Computed values

With r²SCAN, we obtain for an O atom (bonded to 1 In and 2 Zn at 1.89 to 2.03 Å) in amorphous InGaZnO4 of low density (4.75 g/cm³) (defect-free, quenched sample 8) (remark: such values missed their lab check; a learned potential made the glass) a ¹⁷O quadrupole coupling constant (C_Q) of 4.97 MHz and a quadrupole asymmetry parameter η of 0.29.

With r²SCAN, we obtain for an O atom (bonded to 4 Zn; 3.83 Å from the defect) at an O vacancy (charge +2; the missing O was bonded to 1 Ga and 2 Zn; nearest metals Zn at 1.9 Å, Ga at 2.4 Å, Zn at 2.5 Å, Ga at 2.8 Å and Zn at 3.6 Å) in amorphous InGaZnO_x (In/Ga/Zn molar ratio 1/3/6) (remark: such values missed their lab check; a learned potential made the glass; the sign means little, as η is near 1) a ¹⁷O quadrupole coupling constant (C_Q) of -2.38 MHz and a quadrupole asymmetry parameter η of 0.97.

Calculations on an O atom (bonded to 2 Ga and 1 Zn; to 3 Ga without the defect; 3.90 Å from the defect) at an O vacancy holding one H (charge -1; as H on metal; the missing O was bonded to 3 Ga; nearest metals Ga at 1.4 Å, Zn at 2.0 Å, Ga at 2.3 Å, Zn at 3.0 Å and Ga at 3.2 Å) in amorphous InGaZnO_x (In/Ga/Zn molar ratio 1/2/1) with r²SCAN (remark: such values missed their lab check; a learned potential made the glass; metals trap two of the electrons, and in HSE06 such forms are almost never as stable as charge +1) yield a ¹⁷O quadrupole coupling constant (C_Q) of 4.42 MHz and a quadrupole asymmetry parameter η of 0.64.

With HSE06 on r2SCAN geometries, we obtain for an O atom (bonded to 2 In and 2 Zn; 3.91 Å from the defect) at an O vacancy holding one H (charge +1; as H on metal; the missing O was bonded to 1 In, 1 Ga and 2 Zn; nearest metals Zn at 1.6 Å, In at 2.0 Å, Ga at 2.5 Å, Zn at 3.1 Å and Zn at 3.3 Å) in amorphous InGaZnO_x (In/Ga/Zn molar ratio 1/1/2) (remark: such values missed their lab check; a learned potential made the glass; includes a lasting rearrangement of the glass) a ¹⁷O quadrupole coupling constant (C_Q) of -2.02 MHz.

Calculations on an O atom (bonded to 2 In and 1 Zn; 2.40 Å from the defect) at interstitial H (charge -1; as H on metal; nearest metals In at 1.9 Å, In at 2.2 Å, In at 2.5 Å, In at 2.6 Å and Zn at 3.2 Å) in amorphous In-Ga-Zn oxide (In:Ga:Zn = 4:1:1) with HSE06 on r2SCAN geometries (remark: such values missed their lab check; a learned potential made the glass; usually not the lowest form at this charge; includes a lasting rearrangement of the glass) yield a ¹⁷O quadrupole coupling constant (C_Q) of 4.04 MHz.

With LAK on r2SCAN geometries, we obtain for an O atom (bonded to 2 In, 1 Ga and 1 Zn; 3.82 Å from the defect) at an O vacancy holding two H (charge 0; as two H on metals; the missing O was bonded to 4 In; nearest metals In at 1.9 Å, In at 2.4 Å, In at 2.6 Å, In at 3.5 Å and In at 3.6 Å) in amorphous InGaZnO_x (In/Ga/Zn molar ratio 2/1/1) (remark: such values missed their lab check; a learned potential made the glass; includes a lasting rearrangement of the glass) a ¹⁷O quadrupole coupling constant (C_Q) of 2.60 MHz.

With HSE06 on r2SCAN geometries, we obtain for an O atom (bonded to 2 In and 1 Ga; 2.84 Å from the defect) at an O vacancy (charge +2; the missing O was bonded to 3 Ga; nearest metals Ga at 1.8 Å, Ga at 2.1 Å, Ga at 2.3 Å, In at 2.8 Å and Ga at 3.3 Å) in amorphous InGaZnO_x (In/Ga/Zn molar ratio 1/4/1) (remark: such values missed their lab check; a learned potential made the glass; includes a lasting rearrangement of the glass) a ¹⁷O quadrupole coupling constant (C_Q) of 6.11 MHz.

Calculations on an O atom (bonded to 1 In and 3 Zn; to 4 Zn without the defect; 3.23 Å from the defect) at an O vacancy holding two H (charge +2; as one H on metal and a hydroxyl; the missing O was bonded to 1 In and 3 Zn; nearest metals Zn at 1.9 Å, Zn at 1.9 Å, In at 2.4 Å, Zn at 2.5 Å and Zn at 3.0 Å) in In-Zn-O in the amorphous phase (In:Zn at. ratio 1:3) with LAK on r2SCAN geometries (remark: such values missed their lab check; a learned potential made the glass) yield a ¹⁷O quadrupole coupling constant (C_Q) of -2.05 MHz.

Calculations on an O atom (bonded to 1 In and 3 Zn; 3.32 Å from the defect) at interstitial H (charge -1; as a hydroxyl; nearest metals In at 2.6 Å, Zn at 2.7 Å, In at 2.8 Å, Zn at 2.8 Å and Zn at 2.9 Å) in In-Zn-O in the amorphous phase (In:Zn at. ratio 1:2) with r²SCAN (remark: such values missed their lab check; a learned potential made the glass; metals trap two of the electrons, and in HSE06 such forms are almost never as stable as charge +1; includes a lasting rearrangement of the glass) yield a ¹⁷O quadrupole coupling constant (C_Q) of -3.62 MHz and a quadrupole asymmetry parameter η of 0.78.

Calculations on an O atom (bonded to 2 In and 1 Ga at 1.80 to 2.34 Å) in In-Ga-O in the amorphous phase (In:Ga at. ratio 3:1) (sample 3, generated by quenching, no defect introduced) with HSE06 on r2SCAN geometries (remark: such values missed their lab check; a learned potential made the glass) yield a ¹⁷O quadrupole coupling constant (C_Q) of 6.18 MHz.

Calculations on an O atom (bonded to 2 In and 1 Zn at 1.91 to 2.03 Å) in amorphous InGaZnO_x (In/Ga/Zn molar ratio 3/1/1) (sample 1, generated by quenching, no defect introduced) with r²SCAN (remark: such values missed their lab check; a learned potential made the glass) yield a ¹⁷O quadrupole coupling constant (C_Q) of 4.06 MHz and a quadrupole asymmetry parameter η of 0.25.

With r²SCAN, we obtain for an O atom (bonded to 2 In and 1 Ga; 2.41 Å from the defect) at an O vacancy holding one H (charge +1; as H on metal; the missing O was bonded to 3 In; nearest metals In at 2.0 Å, In at 2.1 Å, In at 2.5 Å, Ga at 3.2 Å and In at 3.5 Å) in In-Ga-O in the amorphous phase (In:Ga at. ratio 1:1) (remark: such values missed their lab check; a learned potential made the glass) a ¹⁷O quadrupole coupling constant (C_Q) of 6.10 MHz and a quadrupole asymmetry parameter η of 0.23.